Calculations on rhombohedral Ba$_{2}$YBiO$_{6}$ (R-3) with r2SCAN yield a magnetic moment per atom of 0.00 μB per atom. With r2SCAN, we obtain for tetragonal LuAg$_{4}$ (I4/m) a magnetic moment per atom of 0.00 μB per atom.